First-principles data

formula; symmetry; system; method; remark; result
Ac3AsS3; R3c; (02-21) surface; DFT (r2SCAN); may be polar; surface energy 0.8 J/m2
BaIn4O7; C2/c, monoclinic; -; DFT (r2SCAN); -; volume 19 Å³/atom
NaSr4SnSe2S2; P-42m; -; DFT (r2SCAN); -; net magnetic moment 0.0 μB/atom
Ca8MgCd3As4Te6; Pm, monoclinic; V_Te^{0} center; r2SCAN+rVV10; -; change of the net moment by a vacancy 0.00 μB